Computed values

compound, symmetry, theory, energy of formation [eV/atom]
B2 PdBe, "Pm-3m, No. 221", DFT (r2SCAN), -0.58
KHg₂AlTe₄, "I-42d, No. 122", DFT (PBE), -0.45